Simulation summary

We ran r2SCAN on Sc4In3Ge (Pmm2) and found that its enthalpy of formation is -0.5 eV/atom.